Computed values

According to HISS, rhombohedral Rb3MoO3F3 [R3] (remark: without LO-TO splitting) has a highest zone-center phonon frequency of 973 cm⁻¹.

At the MACE-MPA-0 (machine-learned potential) level, tetragonal TiAl2Si [I-4m2] (remark: without LO-TO splitting) shows a highest zone-center phonon frequency of 331 cm⁻¹.

At the HSE06+D3(BJ) level, tetragonal CuH4WNS4 [I-4] (remark: without LO-TO splitting) shows a highest zone-center phonon frequency of 3427 cm⁻¹.

According to PBEsol, trigonal Zr3C2 [P-3m1] (ε_biax = +1.5% in the (11-20) plane, all other strains zero) (remark: without LO-TO splitting) has a highest zone-center phonon frequency of 563 cm⁻¹.

At the HSE06 level, Ca3Hg2Ga [P4/mmm] (on the lattice of Ca3Ag2Ga) (remark: without LO-TO splitting) shows a highest zone-center phonon frequency of 177 cm⁻¹.

At the SevenNet-0 (machine-learned potential) level, monoclinic TbFCl2 [C2/c] (remark: without LO-TO splitting) shows a highest zone-center phonon frequency of 454 cm⁻¹.

According to MACE-MPA-0 (machine-learned potential), rhombohedral Sn2Ge2SSe3 [R3m] (uniaxial ε_[11-20] = +1.5%, ε_⊥ = 0) (remark: without LO-TO splitting) has a highest zone-center phonon frequency of 220 cm⁻¹.

According to MACE-MPA-0 (machine-learned potential), thortveitite-type indium germanate ([100], [010] shear strain component = +1.2%) (remark: without LO-TO splitting) has a highest zone-center phonon frequency of 914 cm⁻¹.

At the PBEsol level, rhombohedral AgTaO3 (silver tantalate) [R-3c] (remark: without LO-TO splitting) shows a highest zone-center phonon frequency of 904 cm⁻¹.

At the PBEsol level, W4MoAl [P4/mmm] (remark: without LO-TO splitting) shows a highest zone-center phonon frequency of 313 cm⁻¹.

According to HSE06, tetragonal GdIr2Ga2 [I4/mmm] (+1% strain applied along the [001] axis) (remark: without LO-TO splitting) has a highest zone-center phonon frequency of 259 cm⁻¹.

According to HSE06, hexagonal Ni3Ge [P6_3/mmc] (+2.4% strain applied along the [1-100] axis) (remark: without LO-TO splitting) has a highest zone-center phonon frequency of 298 cm⁻¹.

At the PBEsol level, TaIrGe [F-43m] (+2% biaxial strain in the (110) plane, other dimensions held) (remark: without LO-TO splitting) shows a highest zone-center phonon frequency of 197 cm⁻¹.

According to PET-MAD-S 1.6+D3(BJ) (machine-learned potential), rhombohedral SrGeF6 (strontium hexafluorogermanate) [R-3m] (remark: without LO-TO splitting) has a highest zone-center phonon frequency of 643 cm⁻¹.

According to Stillinger-Weber (force field), trigonal Zn2STe [P3m1] (remark: without LO-TO splitting) has a highest zone-center phonon frequency of 439 cm⁻¹.

According to rVV10, trigonal ZrSn2S3Se3 [P3m1] (remark: without LO-TO splitting) has a highest zone-center phonon frequency of 306 cm⁻¹.